Computed values

1. amorphous indium gallium zinc oxide with an atomic ratio of In:Ga:Zn = 2:3:1, Ga atom (neighbours O at 1.84, 1.87 and 1.98 Å; nearest metal Zn at 2.62 Å; 2.44 Å from the defect) with the most spin in its sphere at an O vacancy holding one H (charge 0; as H on metal; the missing O was bonded to 3 In; nearest metals In at 2.0 Å, In at 2.1 Å, Ga at 2.4 Å, In at 2.6 Å and Ga at 3.1 Å): DFT-r2SCAN (remark: a learned potential made the glass; it may ionize in a larger cell; this form is never the stable one in HSE06) site-projected s spin magnetisation (PAW sphere) 0.140 electrons, p-projected spin density integrated over the atomic PAW sphere 0.116 electrons, on-site d spin population (PAW sphere) 0.005 electrons
2. a-Ga-Zn-O (cation ratio Ga:Zn = 1:2), H atom (neighbours Zn at 1.62 Å (which has 2 O), Zn at 1.69 Å (3 O); nearest O at 2.67 and 2.75 Å) at an O vacancy holding one H (charge 0; as H on metal; the missing O was bonded to 1 Ga and 2 Zn; nearest metals Zn at 1.2 Å, Ga at 1.7 Å, Zn at 2.5 Å, Zn at 3.3 Å and Ga at 3.4 Å): HSE06 on r2SCAN geometries (remark: a learned potential made the glass; it may ionize in a larger cell; this form is never the stable one in HSE06) site-projected s spin magnetisation (PAW sphere) 0.051 electrons